DFT results

HISS run on Ca₂CdBi₂ (Cmc2₁), (010) surface, 17.5 Å film finished: electron affinity (EA) = 2.63 eV
mTASK run on RhSbS3 (P21/m), sheet, 1 layer finished: electron affinity (EA) = 4.30 eV
HSE run on Tl₂MnCl₂Br₄ (I4/mmm), (101) surface, 11.4 Å film finished: electron affinity (EA) = 6.01 eV
BEEF-vdW run on In₃N₂P (Imm2), (100) surface, 7.4 Å film finished: electron affinity (EA) = 4.68 eV
rVV10 run on H₂Cd₂O₃ (P-3m1), 2D form, 1 layer finished: electron affinity (EA) = 3.21 eV
HSE run on ordered Ga₂Se₁.₅Te₁.₅ (Cm), (010) surface, 8.1 Å film finished: electron affinity (EA) = 3.67 eV
DFT-LDA run on ZrMoSe4, sheet finished: electron affinity (EA) = 5.95 eV
TASK run on TiSn₄S₅Se₅, 2D form finished: electron affinity (EA) = 5.46 eV
PBEsol+D3 run on InAl3P2Sb2 (R3m), (11-20) surface, 4.2 Å film finished: electron affinity (EA) = 3.57 eV
r²SCAN run on SrTeO₄ (Pbcn), (100) surface, 8.4 Å film finished: electron affinity (EA) = 4.70 eV
r²SCAN run on β-Co2As2O7 (C2/m), (110) surface, 9.9 Å film (remark: doubtful: the cells may differ in a second way, such as a distortion that only some of them made, so their differences needn't come from the stated change) finished: electron affinity (EA) = 4.91 eV
r2SCAN+rVV10 run on SrCaCr₂O₈ (I-4m2), (100) surface, 7.4 Å film finished: electron affinity (EA) = 4.70 eV